Simulation summary

Mn5NiPd6 in Immm, no. 71 | r2SCAN | largest sphere-integrated spin magnetic moment 4.11 μB
Hf5TaC4 in C2/m, no. 12 | r2SCAN | volume-normalized absorption cross section of a small nanosphere in water (400–700 nm) 17 μm²/μm³ | volume-normalized absorption cross section of a small nanosphere in water (700–1350 nm) 6.4 μm²/μm³
Rb3KIn2Br6 in C2/m, no. 12 | r2SCAN+rVV10 | E_hull 40 meV/atom | atomization energy per atom 3.00 eV per atom | density 3.69 g/cm³
C10H8BCl2N2 in P-1, no. 2 | r2SCAN+rVV10 shifted to the HSE06 gap | n(589 nm) at 52° from the b axis 0.94 | real part of the refractive index at 589 nm with the electric field 24° off the a axis 1.24 | index of refraction at 589 nm for light polarized 32° from the c-axis 1.95
PdPt3Au in C2/m, no. 12 | r2SCAN | interband contribution to ε2 at 0.5 eV 223 | interband contribution to ε2 at 0.75 eV 122 | interband contribution to ε2 at 1 eV 59 | interband contribution to ε2 at 1.25 eV 37 | interband contribution to ε2 at 1.5 eV 26 | interband contribution to ε2 at 2 eV 16
C6H10BaNiO11 in Cc, no. 9 | r2SCAN+U+rVV10 shifted to the HSE06 gap | real part of the refractive index at 589 nm with the electric field 24° off the a axis 1.55 | refractive index nb at 589 nm 1.63 | index of refraction at 589 nm for light polarized 25° from the c-axis 1.66
CrNi4 in I4/m, no. 87 | r2SCAN | NN Ni–Ni separation 2.47 Å | NN Cr–Ni separation 2.48 Å
Sc4GeCBi in Cmcm | r2SCAN | electric field gradient Vzz at Bi -14.8 ×10²¹ V/m² | electric field gradient asymmetry η at the bismuth nucleus 0.26 | modulus of the bismuth nuclear quadrupole coupling e²Qq/h 151 MHz | highest Bi NQR frequency 25.0 MHz
Ga2Sn2Bi in P4/mbm, no. 127 | r2SCAN+rVV10 | unscreened plasma frequency 7.06 eV | rms band velocity at the Fermi level 10.5 ×10⁵ m/s | ρλ 11.0 ×10⁻¹⁶ Ω m² | plasma frequency along the direction where it is lowest 6.30 eV | maximum Drude plasma frequency 8.38 eV | product of resistivity and electron mean free path along the most favourable axis 8.54 ×10⁻¹⁶ Ω m²
Ba2LaZnSe5 in Cmc21, no. 36 | r2SCAN+rVV10 | NN Zn–Se separation 2.45 Å | NN La–Se separation 2.87 Å | NN Ba–Se separation 3.25 Å
ordered Hg0.25Zn0.75O in Pmn21, no. 31 | GW (G0W0 from HSE06) | Z(VBM) 0.76 | quasiparticle renormalization factor Z at the CBM 0.82
GdNiO3 in R-3c | r2SCAN+U | electric field gradient Vzz at Gd 16.8 ×10²¹ V/m² | electric field gradient asymmetry η at the gadolinium nucleus 0.00 | modulus of the gadolinium nuclear quadrupole coupling e²Qq/h 517 MHz | highest Gd NQR frequency 259 MHz | electric field gradient Vzz at Ni -0.68 ×10²¹ V/m² | electric field gradient asymmetry η at the nickel nucleus 0.00
NiBi3 in Pnma, no. 62 | r2SCAN+rVV10 | average atomic basin volume of nickel from Bader analysis 13.3 Å³ | average atomic basin volume of bismuth from Bader analysis 30.4 Å³
CaY3Cu4 in R-3m, no. 166 | r2SCAN | average partial charge on calcium by Bader partitioning 1.27 e | average partial charge on yttrium by Bader partitioning 1.51 e | average partial charge on copper by Bader partitioning -1.45 e
NiRh5S8 in F-43m, no. 216 | r2SCAN | average atomic basin volume of nickel from Bader analysis 13.1 Å³ | average atomic basin volume of rhodium from Bader analysis 14.6 Å³ | average atomic basin volume of sulfur from Bader analysis 18.1 Å³
Ra2NbMoO6 in Fm-3m, no. 225 | r2SCAN+U | magnitude of ms(Mo) with SOC 1.71 μB